Computed values

Crystal, Symmetry, Method, Volume [Å³/atom]
Li-Mg-Pt-Bi compound LiMgPtBi, F-43m, LAK, 19.1
Ca2Ta3O8, C2/m, DFT-PBEsol, 13.1